[r²SCAN] Ni2RuZnGa2 (space group P4/mmm): mean atomic volume = 12 Å^3/atom
[r²SCAN+rVV10] RbKPtGe (space group P3m1): mean atomic volume = 34 Å^3/atom